Simulation summary

Ba3GdScS6 (R-3c)
functional: hybrid DFT (HSE06)
calculated band gap: 2.87 eV

RbCaMn2Br8 (P-3)
functional: hybrid DFT (HSE06)
calculated band gap: 0.00 eV

C9H10Cl2N2 (P-1)
functional: r2SCAN+rVV10
calculated band gap: 2.49 eV

Gd6NiCl10 (P-1)
functional: hybrid DFT (HSE06)
calculated band gap: 0.89 eV